We ran PBEsol+DMFT on Hf2ZrVN4 (R3m) and found that its calculated electronic band gap is 0.00 eV.
When SrCa2MgAu4 (R-3m) is calculated with r²SCAN+D3(BJ)-ATM, the electronic DOS in a window of about ±0.2 eV centered on the Fermi energy is 0.559 states/eV per atom.
We ran DFT-PBEsol on the (001) surface of YGe (I41/amd) (5.3 Å film) and found that its workfunction is 2.71 eV.
When HfZrCTe (P-3m1) is calculated with DFT-PBEsol, the B0 is 152 GPa.
When a (010)-oriented surface of Nb2W2Mo (Fmm2) (9.0 Å slab) is calculated with DFT-r2SCAN, the mean distance to the closest neighbouring atom is 2.724 Å, the separation of the film's two opposite outermost atomic planes is 6.905 Å and the closest atom–atom distance is 2.689 Å.
When a neutral W vacancy defect in Nb2WCrC2 (P4mm) (relative to the pure elements, supercell of 24 atoms) is calculated with PET-OMat-S (machine-learned potential), the formation energy E_f is 2.80 eV.
When a substitutional I impurity at the Cl site (next to 1 Mn) in Rb2MnCl4 (I4/mmm) (substitution level 1/16) is calculated with PBEsol+DMFT, the maximum long-time d-shell magnetic moment in the paramagnetic phase is 4.865 Bohr magnetons and the maximum equal-time d-shell moment is 4.878 Bohr magnetons.
We ran DFT-r2SCAN on Sc substituting for Cu in L10 AuCu (P4/mmm) (1 in 16) and found that its unit cell dimension a is 2.937 Å, its c-axis length is 3.431 Å, its avg. dopant–NN distance (12 neighbors) is 2.821 Å and its volume change per atom is 1.898 %.
We ran DFT-r2SCAN on a (110)-oriented surface of Fe4Pt (I4/m) (4.6 Å slab) and found that its mean distance to the closest neighbouring atom is 2.428 Å, its separation of the film's two opposite outermost atomic planes is 3.731 Å and its closest atom–atom distance is 2.392 Å.
We ran DFT-r2SCAN on a neutral Cd antisite on the Mg site (site 1 of 3) in Mg3CdZn3O7 (Cm) (relative to the pure elements, supercell of 28 atoms) (remark: doubtful) and found that its formation energy E_f is 3.56 eV.
We ran DFT-r2SCAN on a neutral Ti vacancy defect (site 2 of 4) in Ti9VSi6 (P312) (32-atom simulation cell) and found that its average outward breathing displacement of the defect's nearest neighbours is -0.055 Å and its maximum atomic displacement in the host lattice is 0.136 Å.
When a (11-20)-oriented surface of Ba2SH2 (P-3m1) (8.9 Å slab) is calculated with mTASK (remark: doubtful), the calculated electronic band gap is 3.91 eV.
We ran DFT-r2SCAN on a (110)-cut slab of CaLaZnIn (thickness ~8 Å, Eu replacing the outermost Ca atoms) and found that its electronic DOS in a window of about ±0.2 eV centered on the Fermi energy is 0.681 states/eV per atom, its spin polarization ratio near the Fermi energy is 32.16 % and its largest atomic spin magnetic moment is 7.010 Bohr magnetons.
We ran DFT-r2SCAN on the (100) surface of HfNb2CN2 (I4mm) (9.4 Å film) and found that its E_surf is 2.88 J/m².
When a (110)-oriented surface of TiMnPtAl (F-43m) (8.5 Å slab) is calculated with DFT-r2SCAN, the mean distance to the closest neighbouring atom is 2.551 Å, the separation of the film's two opposite outermost atomic planes is 7.178 Å and the closest atom–atom distance is 2.513 Å.
We ran DFT-PBEsol on a neutral La antisite on the Ir site in LaIrZn (Pnma) (24-atom simulation cell) and found that its electronic DOS in a window of about ±0.4 eV centered on the Fermi energy is 0.595 states/eV per atom.
We ran HISS on a (010)-oriented surface of Sc2Ge2Se5 (Cm) (8.2 Å slab) and found that its ionisation energy is 5.67 eV.
When P substituting for O (next to 4 Sc) in ScO2 (C2/m) (1 in 16) is calculated with r²SCAN+D3(BJ)-ATM, the total spin magnetic moment of the cell is 1 Bohr magnetons and the largest atomic spin magnetic moment is 0.168 Bohr magnetons.
We ran r²SCAN+D3(BJ) on AsP3 (Pm) (remark: doubtful: the cell's symmetry or starting geometry may have kept it from a lower structure) and found that its mean spacing of neighbouring layers is 3.950 Å.
We ran DFT-HSE06 on a substitutional Na impurity at the In site (site 1 of 2) in InSb-IV (Cmcm) (substitution level 1/12) (remark: doubtful) and found that its electronic DOS in a window of about ±0.4 eV centered on the Fermi energy is 0.304 states/eV per atom.
We ran DFT-r2SCAN on Hf3Ti2W (Cmmm) and found that its volumetric mass density is 11.55 g/cm³, its mean distance to the closest neighbouring atom is 2.843 Å, its unit cell dimension a is 4.768 Å, its b is 14.80 Å, its c-axis length is 3.320 Å and its mean Ti–neighbor distance (12 nearest neighbors) is 3.086 Å.
We ran DFT-HSE06 on a (10-10)-oriented surface of SrPt3Si2 (P6_3/mmc) (3.6 Å slab) and found that its calculated electronic band gap is 0.00 eV.
We ran DFT-r2SCAN on a (001)-oriented surface of ZrB12 (Fm-3m) (7.4 Å slab) and found that its mean distance to the closest neighbouring atom is 1.747 Å, its separation of the film's two opposite outermost atomic planes is 6.088 Å and its closest atom–atom distance is 1.648 Å.
When a neutral Sb antisite on the In site in ordered In0.25Ga0.5Al0.25Sb (Amm2) (relative to the pure elements, supercell of 32 atoms) is calculated with SevenNet-0+D3(BJ) (machine-learned potential), the formation energy E_f is 0.80 eV.